Simulation summary

When thermal ALD of NiSi on the nickel/silicon-terminated (111) face of NiSi with Ni(acac)2 in the first half-cycle and SiH3CH3 in the second (doses: 10 Pa for 2 s then 100 Pa for 10 s, with 5 s purges, acac: acetylacetonate) is calculated with a mean-field microkinetic model on optB88-vdW//rev-vdW-DF2 (worse than guessing on published processes) (remark: this model missed its lab check; growth from the precursor alone may be false; the model has no sink for the precursor's carbon, so any that stays limits growth; saturation is unsure, as dense layers rebuild the surface; no growth of NiSi, with solid SiO2 favoured; that may be false, as this functional puts deposition too far uphill), the net Ni growth per cycle (100 °C) is 0.00 atoms/nm² and the net Si growth per cycle (100 °C) is 0.00 atoms/nm².
When thermal ALD of Ni2Si on Ni-terminated δ-Ni2Si(100) (axes b < a < c) from Ni(iPr-dad)2, then SiH2Cl2 (doses: 10 Pa for 2 s then 100 Pa for 10 s, with 5 s purges, iPr-dad: 1,4-diisopropyl-1,4-diazabutadiene) is calculated with a mean-field microkinetic model on rev-vdW-DF2 (worse than guessing on published processes) (remark: this model missed its lab check; growth from the precursor alone may be false; the model has no sink for the precursor's carbon, so any that stays limits growth; some by-products' volatility is assumed; self-limited growth, off the film's composition), the net Ni growth per cycle (400 °C) is 1.7 atoms/nm² and the net Si growth per cycle (400 °C) is 3.4 atoms/nm².
We ran a mean-field microkinetic model on RPBE//rev-vdW-DF2 (worse than guessing on published processes) on the three-step Ni(acac)2/SiCl4/H2 thermal ALD process for NiSi2 on Si-terminated NiSi2(111) (doses: 10 Pa for 2 s then 100 Pa for 10 s then 100 Pa for 10 s, with 5 s purges, acac: acetylacetonate) (remark: this model missed its lab check; the model has no sink for the precursor's carbon, so any that stays limits growth; some by-products' volatility is assumed; saturation is unsure, as dense layers rebuild the surface; no growth of NiSi2; that may be false, as this functional puts deposition too far uphill) and found that its net Ni growth per cycle (100 °C) is 0.00 atoms/nm², its net Si growth per cycle (100 °C) is 0.00 atoms/nm², its net Ni growth per cycle (200 °C) is 0.00 atoms/nm², its net Si growth per cycle (200 °C) is 0.00 atoms/nm², its net Ni growth per cycle (300 °C) is 0.00 atoms/nm² and its net Si growth per cycle (300 °C) is 0.00 atoms/nm².